formula & case & functional & remark & result \\
\hline
loss of one H atom from adsorbed AlH(CH3)2Cl to the surface, forming Al(CH3)2Cl* and H*, on Al-terminated CuAl2(001) (θ phase) & - & RPBE//rev-vdW-DF2 & an adsorbate has partly split & energy barrier for the surface reaction from the adsorbed initial state 0.43 eV \\
a-HfO2 with 6.7 F/nm² & ligand transfer F* + In(CH3)3 → CH3* + InF(CH3)2, which hands CH3 to a top Hf atom (originally bonded to 5 F and 1 O), 1.19 nm² cell & r2SCAN+rVV10 & one patch of a glass that a learned potential made; the surface is metastable, as it has a lower form & QTAIM charge of the reacting Hf atom in the transition state 2.75 e; QTAIM charge of the reacting F atom in the transition state -0.80 e; QTAIM charge of the reacting In atom in the transition state 1.38 e; QTAIM charge of the reacting C atom in the transition state -0.44 e \\
hydroxylated monoclinic ZrO2(-111), with 4.5 bridging OH per nm² & O atom (bonded to Ru, and to Zr of the surface; one of 2 alike) of intact adsorbed RuO4, coverage 0.75 per nm² & r2SCAN ΔSCF on r2SCAN+rVV10 geometries & its lab check passed, but had no case like this; a bond of the surface opens; less sure, as electrons probably drifted into a level that the hole pulls down & O 1s core-level binding energy (CLBE, from the surface's pre-adsorption vacuum level, aligned to one measured peak) 535.31 eV; EB(O 1s) − EB(substrate O 1s) 0.65 eV; final-state relaxation term in BE(O 1s) − BE(substrate O 1s) -0.83 eV \\
[La(C2O4)(H2O)7]+ in water & capped square antiprismatic, singlet, ligand bound by 2 carboxyl O; ligand, in any protonation state: oxalate & ωB97M-V/SMD//B3LYP-D4 with no outer waters & - & lowest La–O(carboxyl) Wiberg bond index 0.32; greatest Wiberg BO of any La–O(carboxy) bond 0.33; smallest La–O(water) Wiberg bond index (WBI) 0.22; maximum lanthanum–water bond order (Wiberg) 0.24 \\
the Σ65 (970)[001] symmetric tilt grain boundary in bcc Mo & - & r2SCAN + Landauer transport & this method missed its lab check & specific resistance 0.559 fΩ m²; average probability of electron reflection 39.7 %; Landauer conductance per unit cross-sectional area 0.7096 ×10¹⁵ S/m² \\
fluorinated silica glass (SiOF) at 7 at.% F (simulated as Si36F8O68) & reaction Si-O + HF → Si-F + H-O of one molecule with one Si-O bond, at one 1.63 Å bond picked for a low transition state, with the attacked Si bonded to 4 O, and the leaving O to 2 Si at an angle of 132° to the bond & PBE0-D3(BJ) on r2SCAN+rVV10 geometries & barely checked against measurements; the glass is a bond-switching model; probably about 0.2 eV too low, to judge by coupled cluster on molecules; the highest of 2 saddles & ETS (vs. free gas + empty glass) 0.73 eV; barrier to reaction from the molecule's energetically most favourable state beside the bond 1.14 eV \\
H-terminated Ge(001)-(2×1) except at the reaction site & reaction PH3(g) → PH2* + H* (dissociative adsorption) at the two atoms of one dimer (bare Ge and bare Ge), 2.56 nm² cell & r2SCAN+rVV10 & - & R(P-Ge) in the transition-state geometry, new bond 2.36 Å; R(H-Ge) in the transition-state geometry, new bond 2.01 Å; TS bond length of the P–H bond that is cleaved 1.61 Å; minimum possible magnitude of the imaginary frequency at the saddle point 862 cm-1 \\
substitutional Sb on a threefold-coordinated Si site with three Si neighbors near the HfO2/Si(001) interface & 0.7 Å into the Si from interface 2, the lower (001) face of Si against HfO2 & hybrid DFT (HSE06) & one site in one model & total spin moment in charge state 0 0.00 Bohr magnetons; Sb–Si bond length, the shortest bond of the Sb atom, in charge state 0 2.553 Å; IAO partial charge on Sb (charge state 0) -0.06 e \\